crystal & space group & system & method & remark & result \\
\hline
surface reaction CoH(ads) + H(ads) → Co(ads) + H2(ads) on Co/Si-terminated CoSi(100) & - & - & rev-vdW-DF2 & this method missed its lab check; no saddle was found on the path & E_max(proposed path) − ΣE(separately adsorbed reactants) 0.35 eV \\
a-InGaZnO (In:Ga:Zn = 1:1:2) & - & O atom (bonded to 3 In and 1 Zn at 1.97 to 2.31 Å), defect-free, melt-quenched sample 5 & LAK on r2SCAN geometries & such values missed their lab check; a learned potential made the glass & ¹⁷O quadrupole coupling constant (C_Q) -2.07 MHz \\
rupture of the Si–N linkage of SiF3-N(SiH3)2, a molecular model of silicon nitride, by HF together with HCl in aqueous medium & - & associative reaction path, 1 M etchant as a preformed complex, 3 added explicit waters & LC-ωPBE-D3(BJ)/SMD//B3LYP-D4 & this method missed its lab check & Gibbs free energy of association of the separated reactants into the reactant complex at 25 °C 34.5 kJ mol⁻¹; activation free energy from the separated reactants to the first transition state (Si–F bond formation) at 25 °C 45.9 kJ mol⁻¹; ΔG for forming the first intermediate, an adduct, from the separate reactants at 25 °C 34.9 kJ mol⁻¹; relative Gibbs energy of TS2 (hydrogen transfer, 25 °C, separated reactants as zero) 37.4 kJ mol⁻¹; free energy of intermediate 2 (an adduct) with respect to the isolated reactants at 25 °C 0.9 kJ mol⁻¹; relative Gibbs energy of TS3 at 25 °C (Si-O bond formation and H transfer, separated reactants = 0) 12.0 kJ mol⁻¹ \\
amorphous SiO2 with 4.1 OH per nm² & - & Si atom (in C7H20NSi, which has no bond to the surface; bonded to 3 C and N) of reacted SiMe3(NEt2) (turned into C7H20NSi (with H from the slab, with no bond to the surface)), coverage 0.69 per nm² & r2SCAN ΔSCF on r2SCAN+rVV10 geometries & not checked against measurements; one small patch, and a learned potential made the glass; the surface is metastable, as it has a lower form; other products may be lower & core-level Si 2p3/2 binding-energy shift (relative to Si bonded to N and 3 C in gaseous SiMe3(NEt2)) 1.06 eV; initial-state part of the Si 2p3/2 shift (relative to Si bonded to N and 3 C in gaseous SiMe3(NEt2)) 1.68 eV; final-state (screening) part of the Si 2p3/2 shift (relative to Si bonded to N and 3 C in gaseous SiMe3(NEt2)) -0.62 eV \\
a-In-Zn-O (cation ratio In:Zn = 1:3) & - & In atom (bonded to 5 O; to 6 O without the defect; 2.40 Å from the defect) at an O vacancy (charge 0; the missing O was bonded to 2 In and 2 Zn; nearest metals Zn at 1.5 Å, In at 1.9 Å, In at 2.4 Å, Zn at 2.6 Å and Zn at 3.0 Å) & r2SCAN & such values missed their lab check, which had only other elements; a learned potential made the glass; it may ionize in a larger cell; includes a lasting rearrangement of the glass & C_Q (e²qQ/h) of ¹¹⁵In -142 MHz; asymmetry parameter η of the electric field gradient tensor 0.73 \\
ScAu & Pm-3m & r2SCAN structure & LAK & the lattice has imaginary phonons at 295 K in one or more functionals & ρ₀λ product (constant mean free path approximation) 9.48 ×10⁻¹⁶ Ω m² \\
polar Pca2₁ phase of ZrO2 with 3.12 cat.% Ca and compensating vacancies on 1.56% of O sites & - & zero external stress, one special quasi-random Zr31CaO63 cell, domain-wall-free switching with interchange of the spacer and polar layers & r2SCAN & not checked against measurements & polarisation switching barrier 39.2 meV per formula unit; energy difference between the reversed and initial states at fixed dopant positions 17.4 meV per formula unit; c-axis spontaneous polarization, half the polarization change on switching 47.0 μC cm⁻² \\
clean tungsten (110) surface & - & reaction BuPO3H2 → C4H10O3P* + H* (by C-H scission; BuPO3H2 = butylphosphonic acid), 1.13 nm² slab cell, gas phase at 10 Pa & transition-state theory on rev-vdW-DF2//r2SCAN+rVV10 & this method missed its lab check on sticking probabilities; with estimated vibrations & log10 of the forward rate constant from the adsorbed state (s⁻¹) at 250 °C 6.6 \\
Re3As7 & Im-3m & r²SCAN geometry & HSE06 + Boltzmann transport with a constant mean free path & the same calculation in r2SCAN missed its lab check; the mean Hall coefficient's sign depends on the scattering that is assumed & ordinary low-field Hall coefficient RH at 295 K (negative for electrons) 68.0 ×10⁻¹⁰ m³/C \\
bare (-111) surface of the monoclinic polymorph of ZrO2 & - & ordered monolayer of the phosphonic acid C8H19O3P (R-PO(OH)2 → RPO3H* + H*, R = octyl, H* on a surface anion), packing density 2.25 molecules/nm², 1 per supercell & r2SCAN+rVV10 on rev-vdW-DF2 geometries & this kind of calculation missed its lab check; such changes were mostly too negative; protons moved, so the layer isn't quite the equation's product & work function shift ΔΦ on coating (vacuum-level step, excluding band bending) -1.04 eV \\
silicon (111) surface, fully chlorine-terminated with one Cl per top Si atom, after adsorbing 5.2 Cl per nm² & - & removal of one surface atom as SiCl2(g), surface unit cell of 1.15 nm² & r2SCAN+rVV10 & not checked against measurements; a rebuilt layer, which a real surface needn't reach; an upper bound & energy required for removal at the least strongly held site found, any ligands being taken from the surface 3.16 eV \\
TiN(100) (clean surface) & - & surface Ti atom (bonded to 5 N, and to O of the adsorbate; 0.3 Å above the adsorbate-free surface's top heavy atom; one of 4 alike) beside intact adsorbed RuO4, at a coverage of 0.86/nm² & r2SCAN ΔSCF on r2SCAN+rVV10 geometries & its lab check passed, but had no case like this; partly dissociated, with a bond stretched by over 18% & binding energy offset of the titanium 2p3/2 photoemission peak from the substrate's own peak 0.53 eV; initial-state component of the Ti 2p3/2 binding energy shift with respect to the substrate line 0.05 eV; screening component of the substrate-referenced titanium 2p3/2 binding-energy shift 0.48 eV \\
5-layer stack of WS2 in AbA BcB CaC AbA CaC stacking & - & anion positions in capital letters, lowest atomic plane first & optB86b-vdW & not checked against measurements & Δz between the facing atomic planes of layers 1 and 2 (bottom layer = 1) 3.067 Å; Δz between the facing atomic planes of layers 2 and 3 (bottom layer = 1) 3.065 Å; Δz between the facing atomic planes of layers 3 and 4 (bottom layer = 1) 3.065 Å; Δz between the facing atomic planes of layers 4 and 5 (bottom layer = 1) 3.067 Å \\
gaseous Ta(NEtMe) & - & name: (ethylmethylamido)tantalum & ωB97M-V without VV10//ωB97X-D3(BJ) & not checked against measurements & average static electronic dipole polarizability 19.2 Å3 \\
gaseous SnMeBr & - & name: bromo(methyl)tin & binary-encounter-Bethe (BEB) theory on Hartree-Fock orbitals with an ωB97M-V threshold & not checked against measurements & total EI cross section (70 eV) 11.4 Å²; total EI cross section (100 eV) 10.6 Å²; total EI cross section (200 eV) 7.80 Å²; total EI cross section (500 eV) 4.32 Å²; total EI cross section (1000 eV) 2.56 Å² \\
the reaction Si2H6* → 2 SiH3* on Si-terminated tetragonal MoSi2(112) & - & - & rev-vdW-DF2 & not checked against measurements & reaction energy with each species adsorbed separately -1.29 eV \\
the aqueous reaction HF + Sn(OH)3(OSn(OH)3) → SnF(OH)3 + Sn(OH)4 & - & undissociated molecules at 1 mol/L in pure water, no explicit solvent & r2SCAN-D4/SMD//B3LYP-D4 & checked against only a few measurements; the continuum hydrates HF too weakly & ΔrG(25 °C) -37.4 kJ mol⁻¹ \\
(110) twin interface in beta-Ga2O3 & - & - & r2SCAN & not checked against measurements; a lower structure may exist & W_sep (work of separation) 1.78 J/m2 \\
h-boron nitride & - & Pt replacing B & DD-RSH-CAM & - & photoluminescence linewidth at 300 K for recombination of a valence-band hole with the defect in charge state -1 0.57 eV \\
a-InGaZnO (In:Ga:Zn = 3:1:2) & - & Zn atom (bonded to 4 O; 3.96 Å from the defect) at an O vacancy holding one H (charge -1; as H on metal; the missing O was bonded to 2 In and 2 Zn; nearest metals In at 1.3 Å, In at 1.7 Å, In at 2.8 Å, Zn at 3.8 Å and Ga at 3.8 Å) & LAK on r2SCAN geometries & such values missed their lab check; a learned potential made the glass; metals trap two of the electrons, and in HSE06 such forms are almost never as stable as charge +1 & C_Q(⁶⁷Zn) 31.0 MHz \\
bare Si(100), with buckled dimers (p(2×2)) versus amorphous Si3N4 with 4.3 NH2 and 4.3 NH per nm² & - & initial uptake of SnCl4 with no inhibitor, precursor pressure of 10 Pa & transition-state theory on HSE06-D3(BJ)//r2SCAN+rVV10 (no better than guessing on published processes) & r2SCAN+rVV10 missed its lab check on sticking probabilities; first steps on ideal surfaces, not a film's selectivity; one patch of a glass that a learned potential made; the slab has a lower form; this approach missed its lab check on selectivity; uptake on bare Si may be too high & common logarithm of the uptake rate on bare Si normalized to that on Si3N4 at 250 °C 0.0; common logarithm of the uptake rate on bare Si normalized to that on Si3N4 at 400 °C 0.0; common logarithm of the uptake rate on bare Si normalized to that on Si3N4 at 550 °C 0.1 \\
a-Ga-Zn-O (cation ratio Ga:Zn = 1:5) & - & Zn atom (bonded to 3 O; 3.89 Å from the defect) at an O vacancy holding one H (charge +1; as H on metal; the missing O was bonded to 4 Zn; nearest metals Zn at 1.7 Å, Zn at 2.1 Å, Zn at 2.7 Å, Zn at 2.7 Å and Ga at 3.2 Å) & r2SCAN & not checked against measurements; a learned potential made the glass; without the cell's charged background, about 0.2 eV higher per unit of positive charge; with the core hole its sign may differ & initial-state Zn 1s binding energy relative to the average for zinc in the defect-free film 0.46 eV; initial-state ΔBE(Zn 1s) vs. the same atom without the defect 0.06 eV \\
single gas-phase pair of neutral Br and Au atoms & - & head-on impact, CM-frame energies, lowest electronic state obtained & scalar-relativistic PBE0 & not checked against measurements & r_min(E = 1 eV) 1.853 Å; r_min(E = 3 eV) 1.778 Å; r_min(E = 10 eV) 1.626 Å; r_min(E = 30 eV) 1.425 Å; r_min(E = 100 eV) 1.172 Å; r_min(E = 300 eV) 0.941 Å \\
wurtzite zinc monoxide & - & C replacing O, charge +1, spin 3/2, about C3v symmetry, nucleus: C with 4 Zn at 2.14 to 2.17 Å, part of the defect and with the most spin & HSE06 & this charge is never the stable one & principal ¹³C hyperfine coupling constant of smallest magnitude 20.4 MHz; ¹³C hyperfine principal value A2 (intermediate in magnitude) 20.4 MHz; principal ¹³C hyperfine coupling constant of largest magnitude 21.1 MHz; core-polarization contribution to the ¹³C isotropic hyperfine coupling constant -75.4 MHz \\